DFT results

crystal	space group	case	theory	remark	result
Al2NP	P3m1	-	DFT (PBEsol)	doubtful	G_VRH 55.08 GPa; Young's modulus E in the Hill approximation 142.8 GPa; single-crystal elastic constant C11 183.9 GPa; single-crystal elastic constant C12 82.07 GPa; single-crystal elastic constant C13 69.41 GPa; single-crystal elastic constant C33 248.8 GPa
HNaO	R3m	-	AM05	-	m_e* 0.44 m0
GaO₆Sr₂V	Fm3̄m	-	DFT (PBE)	-	calculated E_g (direct) 1.478 eV
ScTiN2	Pmmn	-1% uniaxial strain along [010]	DFT (PBE)	-	lattice parameter along the a axis 3.086 Å; b-axis length 4.338 Å; cell parameter along the c axis 6.210 Å; mass density 4.828 g/cm3; mean nearest-neighbour distance 2.147 Å; shortest bond length from Sc to its first coordination sphere 2.170 Å
PdNiGe2	Pmn21	-	DFT (PBEsol)	-	longest center-to-vertex distance in the Pd coordination polyhedron 2.906 Å
Al₇Ni	Cmmm	ε_[100] = -1%, uniaxial	PBE+rVV10L	-	N(E) within ~0.2 eV of E_F 0.387 states/eV per atom
PtCo2NiB2	Cm	on the lattice of MnCo2NiB2	DFT (PBEsol)	-	mean nearest-neighbour distance 2.080 Å; average distance from the Pt site to its 15 nearest neighbors 2.453 Å
Ru₃W	Pmmm	-	DFT-LDA	without LO-TO splitting	top zone-centre optical mode 213 cm-1